crystal  space group  system  theory  remark  result
tetragonal PbTiO3  P4mm  Ta on Ti's site  r2SCAN with HSE06 band edges  this method missed its lab check on levels  zero phonon line (hole capture at charge 0) 2.89 eV; relaxation energy (hole capture at charge 0) 0.56 eV; mean phonon energy (hole capture at charge 0) 79 meV; lower bound on the Huang Rhys factor (hole capture at charge 0) 7.0; classical barrier to nonradiative capture (hole capture at charge 0) 2.44 eV; emission width at 300 K (hole capture at charge 0) 0.52 eV
diamond cubic elemental silicon  Fd-3m  vanadium interstitial  r2SCAN with HSE06 band edges  a lower state may be missing  zero phonon line (electron capture at charge +2) 0.71 eV; relaxation energy (electron capture at charge +2) 0.03 eV; emission width at 300 K (electron capture at charge +2) 0.09 eV
cubic aluminium arsenide  -  copper substitutional on aluminum (Cu$_{\mathrm{Al}}$)  DD-RSH-CAM  this method missed its lab check on levels  zero phonon line (electron capture at charge -1) 0.67 eV; relaxation energy (electron capture at charge -1) 0.17 eV; mean phonon energy (electron capture at charge -1) 34 meV; lower bound on the Huang Rhys factor (electron capture at charge -1) 5.1; classical barrier to nonradiative capture (electron capture at charge -1) 0.36 eV; emission peak if radiative (electron capture at charge -1) 0.50 eV
rhombohedral lead zirconate titanate 50/50  R3m  silicon interstitial (Si$_{\mathrm{i}}$)  r2SCAN with HSE06 band edges  a lower state may be missing  zero phonon line (hole capture at charge +2) 2.73 eV; relaxation energy (hole capture at charge +2) 1.72 eV; emission width at 300 K (hole capture at charge +2) 0.75 eV
ferroelectric lithium metaniobate  R3c  hydrogen interstitial (H$_{\mathrm{i}}$)  r2SCAN with HSE06 band edges + a polaron self-interaction correction  a lower state may be missing; a charge may not be stable; not checked against measurements  zero phonon line (hole capture at charge 0) 4.32 eV; relaxation energy (hole capture at charge 0) 0.66 eV; mean phonon energy (hole capture at charge 0) 84 meV; lower bound on the Huang Rhys factor (hole capture at charge 0) 7.9; classical barrier to nonradiative capture (hole capture at charge 0) 5.02 eV; emission width at 300 K (hole capture at charge 0) 0.58 eV
cubic cadmium monosulfide  F-43m  chromium substitutional on cadmium (Cr$_{\mathrm{Cd}}$)  hybrid DFT (HSE06)  this method missed its lab check on levels  zero phonon line (electron capture at charge +1) 1.25 eV; relaxation energy (electron capture at charge +1) 0.53 eV; mean phonon energy (electron capture at charge +1) 33 meV; lower bound on the Huang Rhys factor (electron capture at charge +1) 16.2; classical barrier to nonradiative capture (electron capture at charge +1) 0.25 eV; emission peak if radiative (electron capture at charge +1) 0.72 eV
3C-gallium monophosphide  -  ruthenium substitutional on gallium (Ru$_{\mathrm{Ga}}$)  hybrid DFT (HSE06)  -  zero phonon line (hole capture at charge -1) 1.36 eV; relaxation energy (hole capture at charge -1) 0.28 eV; mean phonon energy (hole capture at charge -1) 28 meV; lower bound on the Huang Rhys factor (hole capture at charge -1) 10.1; classical barrier to nonradiative capture (hole capture at charge -1) 1.02 eV; emission peak if radiative (hole capture at charge -1) 1.07 eV
triclinic hafnium zirconate  P-1  antimony substitutional on zirconium (Sb$_{\mathrm{Zr}}$), an ordered alloy  r2SCAN with HSE06 band edges  this method missed its lab check on levels  zero phonon line (hole capture at charge -1) 2.89 eV; relaxation energy (hole capture at charge -1) 0.95 eV; mean phonon energy (hole capture at charge -1) 64 meV; lower bound on the Huang Rhys factor (hole capture at charge -1) 14.9; classical barrier to nonradiative capture (hole capture at charge -1) 1.00 eV; emission width at 300 K (hole capture at charge -1) 0.63 eV
tetragonal perovskite barium metatitanate  -  indium substitutional on barium (In$_{\mathrm{Ba}}$)  DD-RSH-CAM  the perfect host is probably unstable at 0 K; this method missed its lab check on levels  zero phonon line (hole capture at charge 0) 3.03 eV; relaxation energy (hole capture at charge 0) 1.00 eV; mean phonon energy (hole capture at charge 0) 56 meV; lower bound on the Huang Rhys factor (hole capture at charge 0) 17.8; classical barrier to nonradiative capture (hole capture at charge 0) 1.04 eV; emission peak if radiative (hole capture at charge 0) 2.03 eV
CuAu-ordered AlAs$_{2}$Ga  -  rhodium substitutional on gallium (Rh$_{\mathrm{Ga}}$), an ordered alloy  hybrid DFT (HSE06)  -  zero phonon line (electron capture at charge 0) 1.04 eV; relaxation energy (electron capture at charge 0) 0.16 eV; mean phonon energy (electron capture at charge 0) 30 meV; lower bound on the Huang Rhys factor (electron capture at charge 0) 5.5; classical barrier to nonradiative capture (electron capture at charge 0) 1.18 eV; emission peak if radiative (electron capture at charge 0) 0.87 eV
zinc-blende ZnSe  F-43m  interstitial P  DD-RSH-CAM  a lower state may be missing; a charge may not be stable; this method missed its lab check on levels  zero phonon line (hole capture at charge 0) 1.73 eV; relaxation energy (hole capture at charge 0) 1.11 eV; emission peak if radiative (hole capture at charge 0) 0.61 eV; emission width at 300 K (hole capture at charge 0) 0.57 eV
monoclinic hafnium(IV) oxide  -  nitrogen substitutional on oxygen (N$_{\mathrm{O}}$), on the 4e site with 3 Hf + 1 O neighbours at a mean 2.19 Å  r2SCAN with HSE06 band edges  this method missed its lab check on levels  zero phonon line (electron capture at charge 0) 3.56 eV; relaxation energy (electron capture at charge 0) 1.03 eV; mean phonon energy (electron capture at charge 0) 51 meV; lower bound on the Huang Rhys factor (electron capture at charge 0) 20.2; classical barrier to nonradiative capture (electron capture at charge 0) 1.57 eV; emission width at 300 K (electron capture at charge 0) 0.62 eV
cubic zinc telluride  F-43m  ruthenium interstitial (Ru$_{\mathrm{i}}$)  DD-RSH-CAM  a lower state may be missing; this method missed its lab check on levels  zero phonon line (electron capture at charge +1) 1.69 eV; relaxation energy (electron capture at charge +1) 0.23 eV; mean phonon energy (electron capture at charge +1) 20 meV; lower bound on the Huang Rhys factor (electron capture at charge +1) 11.2; classical barrier to nonradiative capture (electron capture at charge +1) 2.33 eV; emission peak if radiative (electron capture at charge +1) 1.46 eV
c-boron nitride  -  aluminum interstitial (Al$_{\mathrm{i}}$)  r2SCAN with HSE06 band edges  a lower state may be missing; the guest may have taken a host atom's site  zero phonon line (hole capture at charge 0) 3.60 eV; relaxation energy (hole capture at charge 0) 1.19 eV; mean phonon energy (hole capture at charge 0) 109 meV; lower bound on the Huang Rhys factor (hole capture at charge 0) 10.9; classical barrier to nonradiative capture (hole capture at charge 0) 1.22 eV; emission width at 300 K (hole capture at charge 0) 0.86 eV
LiNbO3-type lithium metatantalate  -  sodium substitutional on tantalum (Na$_{\mathrm{Ta}}$)  r2SCAN with HSE06 band edges  -  zero phonon line (electron capture at charge -1) 3.76 eV; relaxation energy (electron capture at charge -1) 2.32 eV; emission width at 300 K (electron capture at charge -1) 1.00 eV
orthorhombic AsGeSe  Pnna  fluorine substitutional on selenium (F$_{\mathrm{Se}}$)  hybrid DFT (HSE06)  a charge may not be stable; this method missed its lab check on levels  zero phonon line (hole capture at charge 0) 1.24 eV; relaxation energy (hole capture at charge 0) 0.68 eV; mean phonon energy (hole capture at charge 0) 13 meV; lower bound on the Huang Rhys factor (hole capture at charge 0) 51.5; classical barrier to nonradiative capture (hole capture at charge 0) 0.12 eV; emission peak if radiative (hole capture at charge 0) 0.56 eV
normal spinel magnesium aluminium oxide  -  germanium substitutional on aluminum (Ge$_{\mathrm{Al}}$)  r2SCAN with HSE06 band edges  this method missed its lab check on levels  zero phonon line (hole capture at charge -1) 5.10 eV; relaxation energy (hole capture at charge -1) 1.55 eV; mean phonon energy (hole capture at charge -1) 63 meV; lower bound on the Huang Rhys factor (hole capture at charge -1) 24.5; classical barrier to nonradiative capture (hole capture at charge -1) 2.04 eV; emission width at 300 K (hole capture at charge -1) 0.80 eV
wurtzite indium mononitride  P6$_{3}$mc  chromium substitutional on indium (Cr$_{\mathrm{In}}$)  r2SCAN with HSE06 band edges  an unsure finite-size correction; a charge may not be stable; this method missed its lab check on levels  zero phonon line (hole capture at charge +2) 0.43 eV; relaxation energy (hole capture at charge +2) 0.36 eV; mean phonon energy (hole capture at charge +2) 76 meV; lower bound on the Huang Rhys factor (hole capture at charge +2) 4.7; classical barrier to nonradiative capture (hole capture at charge +2) 0.00 eV
monoclinic Al$_{7}$BN$_{8}$  Cm  oxygen interstitial (O$_{\mathrm{i}}$), an ordered alloy  hybrid DFT (HSE06)  a lower state may be missing; the guest may have taken a host atom's site; this method missed its lab check on levels  zero phonon line (electron capture at charge +1) 3.28 eV; relaxation energy (electron capture at charge +1) 1.29 eV; mean phonon energy (electron capture at charge +1) 93 meV; lower bound on the Huang Rhys factor (electron capture at charge +1) 13.8; classical barrier to nonradiative capture (electron capture at charge +1) 0.77 eV; emission peak if radiative (electron capture at charge +1) 1.99 eV
bixbyite yttrium sesquioxide  -  tungsten interstitial (W$_{\mathrm{i}}$)  DD-RSH-CAM  a lower state may be missing; this method missed its lab check on levels  zero phonon line (electron capture at charge +4) 4.04 eV; relaxation energy (electron capture at charge +4) 1.32 eV; mean phonon energy (electron capture at charge +4) 62 meV; lower bound on the Huang Rhys factor (electron capture at charge +4) 21.4; classical barrier to nonradiative capture (electron capture at charge +4) 1.39 eV; emission peak if radiative (electron capture at charge +4) 2.71 eV
tetragonal hafnium(IV) silicate  I4$_{1}$/amd  boron interstitial (B$_{\mathrm{i}}$)  r2SCAN with HSE06 band edges  a lower state may be missing; a charge may not be stable  zero phonon line (hole capture at charge -2) 5.81 eV; relaxation energy (hole capture at charge -2) 1.61 eV; emission width at 300 K (hole capture at charge -2) 0.83 eV
cubic AlAs$_{4}$In$_{3}$  P-43m  tantalum substitutional on aluminum (Ta$_{\mathrm{Al}}$), an ordered alloy  r2SCAN+rVV10 with HSE06 band edges  -  zero phonon line (hole capture at charge +1) 0.53 eV; relaxation energy (hole capture at charge +1) 0.12 eV; emission width at 300 K (hole capture at charge +1) 0.18 eV
monoclinic Al$_{3}$N$_{4}$Y  Cm  cobalt substitutional on yttrium (Co$_{\mathrm{Y}}$), an ordered alloy  r2SCAN with HSE06 band edges  this method missed its lab check on levels  zero phonon line (hole capture at charge -1) 2.33 eV; relaxation energy (hole capture at charge -1) 0.50 eV; mean phonon energy (hole capture at charge -1) 80 meV; lower bound on the Huang Rhys factor (hole capture at charge -1) 6.2; classical barrier to nonradiative capture (hole capture at charge -1) 1.69 eV; emission width at 300 K (hole capture at charge -1) 0.49 eV
orthorhombic silicon carbodiimide nitride  Aea2  boron substitutional on carbon (B$_{\mathrm{C}}$)  r2SCAN with HSE06 band edges + a polaron self-interaction correction  this method missed its lab check on levels  zero phonon line (electron capture at charge 0) 3.49 eV; relaxation energy (electron capture at charge 0) 0.63 eV; mean phonon energy (electron capture at charge 0) 107 meV; lower bound on the Huang Rhys factor (electron capture at charge 0) 5.9; classical barrier to nonradiative capture (electron capture at charge 0) 3.21 eV; emission width at 300 K (electron capture at charge 0) 0.62 eV